Q: What does DFT-LDA give for a neutral gallium vacancy in monoclinic TiGaF5 (space group C2/c, #15) (supercell of 28 atoms)?
A: The net spin moment of the cell is 1 μB and the largest spin moment on one atom is 0.153 μB.

Task: estimate the DFT (PBEsol) result for N substituting for C (site 3 of 5) in W2TiSi2C5 (space group R3m) (1 in 20).
Answer: density of states within about 0.4 eV of the Fermi level 0.414 states/eV per atom

Q: What does HISS give for the (110) surface of CrSi (space group P4/nmm) (10.6 Å film)?
A: The work function is 4.73 eV.
In the lab, CrSi (P213) shows a work function of 3.47 eV (298 K).

Q: What does DFT (r2SCAN) give for neutral antisite gallium on the gold sublattice in rhombohedral LaAuGa2 (space group R-3m, #166) (supercell of 32 atoms)?
A: The density of states within about 0.4 eV of the Fermi level is 0.422 states/eV per atom.